r2SCAN meta-GGA run on EuZrN₂ (R3̄m) finished: average volume per atom = 13.9 A^3/atom